DFT-r2SCAN run on low-density non-crystalline InGaZnO₄ (mass density 5.53 g/cm³), O atom (bonded to 4 In; 2.54 Å from the defect) at interstitial H (charge -1; as a hydroxyl; nearest metals In at 2.5 Å, Ga at 2.6 Å, In at 2.8 Å, In at 2.8 Å and Zn at 2.9 Å) (remark: such values missed their lab check; a learned potential made the glass; it may ionize in a larger cell; metals trap two of the electrons, and in HSE06 such forms are almost never as stable as charge +1) finished: ¹⁷O QCC (C_Q) = -1.57 MHz, asymmetry parameter η of the electric field gradient tensor = 0.65
transition-state theory on r2SCAN+rVV10 run on OH-terminated SiO₂(101) (α-cristobalite, single silanols, 4.9 OH nm⁻²), etch step (*O)3Si(CH3) + HF(g) → (*O)3SiF + CH4(g) (HF replacing CH3), in-plane cell area of 1.63 nm² (remark: this method missed its lab check on barriers) finished: log10 of the reaction rate per free site in s⁻¹ from the gas phase at 1 Torr and 25 °C = -22.0, log10 of the reaction rate per free site in s⁻¹ from the gas phase at 1 Torr and 250 °C = -11.6, log10 of the reaction rate per free site in s⁻¹ from the gas phase at 1 Torr and 600 °C = -6.0, common logarithm of the rate coefficient in s⁻¹ for crossing the barrier from the adsorbed state at 25 °C = -21.5, common logarithm of the rate coefficient in s⁻¹ for crossing the barrier from the adsorbed state at 250 °C = -6.9, common logarithm of the rate coefficient in s⁻¹ for crossing the barrier from the adsorbed state at 600 °C = 0.9